First-principles data

[PBEsol] CaCd2Zn2Te5 (R3m, rhombohedral), -0.75% [0001] uniaxial strain: cell volume per atom = 32.9 Å³ per atom
[PBEsol] FeRu2Co3Ga6 (C2/m, monoclinic): formation energy from the elements = -0.29 eV atom⁻¹
[r²SCAN0] ZrGeO4 (Cmmm, orthorhombic), at a pressure of 2 GPa: calculated VBM–CBM gap = 4.31 eV
[PBEsol] NaTaN2 (R-3m, rhombohedral): electron effective mass = 0.60 m_0